formula & symmetry & theory & result \\
\hline
Cs2PuI5Cl & Cm & r2SCAN+U & minimum Pu–Cl interatomic distance 2.58 Å; minimum Pu–I interatomic distance 3.00 Å; minimum Cs–Cl interatomic distance 3.63 Å; minimum Cs–I interatomic distance 3.92 Å \\
La2Rh3IrSi4 & P-4m2 & r2SCAN & minimum Rh–Si interatomic distance 2.40 Å; minimum Ir–Si interatomic distance 2.41 Å; minimum La–Si interatomic distance 3.21 Å \\
Sc3Ni3Zn & Cmcm & r2SCAN & minimum Ni–Ni interatomic distance 2.33 Å; minimum Ni–Zn interatomic distance 2.45 Å; minimum Sc–Ni interatomic distance 2.58 Å \\
Cs2KAt3 & P-3m1 & r2SCAN+rVV10 & minimum K–At interatomic distance 3.64 Å; minimum Cs–At interatomic distance 3.89 Å \\
Rb2PdCl3F & Amm2 & r2SCAN+rVV10 & minimum Pd–F interatomic distance 2.02 Å; minimum Pd–Cl interatomic distance 2.27 Å; minimum Rb–F interatomic distance 2.88 Å \\
K6Po2Se & Immm & r2SCAN+rVV10 & minimum K–Se interatomic distance 3.34 Å; minimum K–Po interatomic distance 3.55 Å \\
NbV2Ga3 & Cmmm & r2SCAN & minimum V–V interatomic distance 2.60 Å; minimum V–Ga interatomic distance 2.68 Å; minimum Ga–Ga interatomic distance 2.70 Å; minimum Nb–Ga interatomic distance 2.79 Å \\
Ba2Mg12Si7 & P-6 & r2SCAN & minimum Mg–Si interatomic distance 2.63 Å; minimum Ba–Si interatomic distance 3.44 Å \\
Hf2CoCuSn2 & P3m1 & r2SCAN & minimum Co–Sn interatomic distance 2.59 Å; minimum Cu–Sn interatomic distance 2.60 Å; minimum Hf–Co interatomic distance 2.66 Å; minimum Hf–Cu interatomic distance 2.72 Å \\
Hf6CoAl2 & P-62m & r2SCAN & minimum Hf–Co interatomic distance 2.55 Å; minimum Hf–Al interatomic distance 2.91 Å \\
BaSrPtAg & F-43m & r2SCAN & minimum Ba–Ag interatomic distance 3.33 Å; minimum Ba–Pt interatomic distance 3.33 Å; minimum Sr–Pt interatomic distance 3.33 Å \\
MgIrTaO6 & P42nm & r2SCAN & minimum Ir–O interatomic distance 1.92 Å; minimum Ta–O interatomic distance 1.98 Å; minimum Mg–O interatomic distance 2.03 Å \\
Ag3TcBr7 & Cm & r2SCAN+rVV10 & minimum Tc–Br interatomic distance 2.48 Å; minimum Ag–Br interatomic distance 2.61 Å \\
ScCo5P3 & Pnma & r2SCAN & minimum Co–P interatomic distance 2.11 Å; minimum Sc–P interatomic distance 2.69 Å \\
Na2Sc(CO3)(PO4) & P21/m & r2SCAN & minimum C–O interatomic distance 1.25 Å; minimum P–O interatomic distance 1.53 Å; minimum Sc–O interatomic distance 2.09 Å; minimum Na–O interatomic distance 2.24 Å \\
Hf3Ru2Zn & P4/mmm & r2SCAN & minimum Hf–Ru interatomic distance 2.79 Å; minimum Hf–Zn interatomic distance 2.84 Å \\
Co3O2F4 & P21 & r2SCAN+U & minimum Co–O interatomic distance 1.75 Å; minimum Co–F interatomic distance 1.99 Å \\
Hf4CS5 & C2/m & r2SCAN & minimum Hf–C interatomic distance 2.31 Å; minimum Hf–S interatomic distance 2.49 Å \\
YScRu & I4mm & r2SCAN & minimum Sc–Ru interatomic distance 2.74 Å; minimum Y–Ru interatomic distance 2.92 Å \\
Ta5Ga2C3 & R-3m & r2SCAN & minimum Ta–C interatomic distance 2.17 Å; minimum Ta–Ga interatomic distance 2.81 Å \\
Y3Pt3Zn & Cmcm & r2SCAN & minimum Pt–Zn interatomic distance 2.57 Å; minimum Pt–Pt interatomic distance 2.83 Å; minimum Y–Pt interatomic distance 2.85 Å \\
Ba3CaY3Te8 & R-3m & r2SCAN+rVV10 & minimum Y–Te interatomic distance 3.09 Å; minimum Ca–Te interatomic distance 3.20 Å; minimum Ba–Te interatomic distance 3.42 Å \\
C15H15N3O3S & P-1 & r2SCAN+rVV10 & minimum H–N interatomic distance 1.01 Å; minimum C–H interatomic distance 1.08 Å; minimum C–O interatomic distance 1.23 Å; minimum C–N interatomic distance 1.34 Å; minimum C–C interatomic distance 1.38 Å; minimum O–S interatomic distance 1.45 Å \\
La3Ni4Cu2 & C2/m & r2SCAN & minimum Ni–Ni interatomic distance 2.34 Å; minimum Ni–Cu interatomic distance 2.41 Å; minimum La–Ni interatomic distance 3.02 Å \\